Formula; Symmetry; Case; Method; Remark; Mean voltage with Li down to 0.05 V by the RPA [V]
Cu5S4; I-42m, no. 121; -; the RPA on a reaction (on r2SCAN's orbitals, with some energies from r2SCAN); from its rivals; 1.61
Zr3TaSe8; R-3m, no. 166; -; the RPA on a reaction (on r2SCAN's orbitals, with some energies from r2SCAN+rVV10); from its rivals; 1.18
umangite (Cu3Se2); -; reaction: anode_Li; the RPA on a reaction (on r2SCAN's orbitals); -; 1.19
ZrSe5; Cmcm, no. 63; -; the RPA on a reaction (on r2SCAN's orbitals, with some energies from r2SCAN+rVV10); from its rivals; 1.71
TaVO5; Pnma; -; the RPA on a reaction (on r2SCAN's orbitals); -; 1.24
Ni3FeS4; P-43m; -; the RPA on a reaction (on r2SCAN's orbitals, with some energies from r2SCAN); from its rivals; 1.99
spinel CuZr2S4; -; -; the RPA on a reaction (on r2SCAN's orbitals); -; 1.08
MoP; P-6m2, no. 187; -; the RPA on a reaction (on r2SCAN's orbitals); -; 0.63